Simulation summary

MgCd2SeTe2 (Cm, no. 8), at 4 GPa
functional: PBEsol
remark: without LO-TO splitting
highest optical phonon frequency at Γ: 318 cm^-1

Sc3Co (P63/mmc, no. 194)
functional: PET-OMat-S (machine-learned potential)
frequency of the lowest Γ-point optical mode (negative values denote imaginary frequencies): -131.8 cm^-1

Sn3SbO4F3 (R3, no. 146)
functional: SevenNet-l3i5 (machine-learned potential)
G_Hill: 9.53 GPa
VRH Young's modulus: 22.49 GPa
C11: 16.07 GPa
C12: 1.27 GPa
C13: 3.94 GPa
C33: 84.54 GPa

Ag2ZnGeTe4 (I-42m, no. 121)
functional: BEEF-vdW
N(E) within ~0.2 eV of EF: 0.150 states/eV per atom

Zr3Ni (P4/mmm, no. 123)
functional: rev-vdW-DF2
frequency of the lowest Γ-point optical mode (negative values denote imaginary frequencies): 105.2 cm^-1

SeO2 (P42/mbc), -3% biaxial strain in the (001) plane
functional: HSE06+D3(BJ)
frequency of the lowest Γ-point optical mode (negative values denote imaginary frequencies): 44.22 cm^-1

HfNbSi2C4 (P3m1, no. 156), biaxial ε∥ = -0.75%, (0001) plane
functional: mBEEF
atomic volume: 12.4 Å3/atom

ordered CdS0.6Se0.4 (I-4m2, no. 119)
functional: r2SCAN
remark: doubtful
low-frequency dielectric constant: 9.5

LaRhAu2 (I4/mmm, no. 139)
functional: r2SCAN
atomic volume: 19.8 Å3/atom

RhCu (Pm-3m, no. 221)
functional: PBEsol
magnetization M: 0.43 Bohr magnetons per atom

Ca6SnSe2S6 (Fm-3m, no. 225)
functional: TPSS
direction-averaged hole mass mh (harmonic mean): 0.538 m₀

cesium ozonide (CsO3) (P21, no. 4)
functional: HSE06
formation energy per atom: -0.37 eV atom⁻¹

magnesium aluminate spinel (Fd-3m, no. 227), uniaxial strain ∥ [111]: +2.4%
functional: LDA
strain energy per atom: 5.984 meV per atom
uniaxial stress σ (positive in tension): 8.561 GPa

HfTaC2 (Pmmn, no. 59)
functional: PET-OMAD-S (machine-learned potential)
remark: without LO-TO splitting
highest optical phonon frequency at Γ: 661 cm^-1

xenon dibromide (XeBr2) (I4/mmm, no. 139)
functional: LDA
frequency of the lowest Γ-point optical mode (negative values denote imaginary frequencies): 55.41 cm^-1

MgHgZnSe3 (P3m1, no. 156), biaxial ε∥ = -2%, (11-20) plane
functional: PBEsol
frequency of the lowest Γ-point optical mode (negative values denote imaginary frequencies): 24.35 cm^-1